First-principles data

SrHf$_{2}$O$_{5}$ (P2$_{1}$/c, No. 14) by r2SCAN -> mass density 9.38 g/cm^3, energy above the convex hull of competing phases 101 meV per atom, cohesion energy 7.20 eV per atom